Calculations on a surface Ir atom (bonded to 9 Ir, and to S of the adsorbate; 0.1 Å above the adsorbate-free surface's top heavy atom) beside reacted H2S (split into S (on Ir) and 2 × H (on Ir)) on clean Ir(111) surface (coverage 0.98 × 10¹⁴ cm⁻²) with r2SCAN+rVV10 (remark: other products may be lower) yield a length of the shortest iridium–iridium bond of 2.67 angstrom, a max. Ir-Ir bond distance of 2.78 angstrom and a distance from surface Ir to the bonded S atom of the adsorbate of 2.27 angstrom.